Crystal	System	Functional	Remark	Voronoi spin population of the atom [electrons]
Si	sulfur–vacancy pair (SSi–VSi), charge -1, spin 1/2, about Cs symmetry, nucleus: Si with 4 Si at 2.36 to 2.40 Å, 4.14 Å from the atom with the most spin, mean of 2 alike	DD-PBE0 on HSE06 geometries	sensitive to the k-mesh	0.033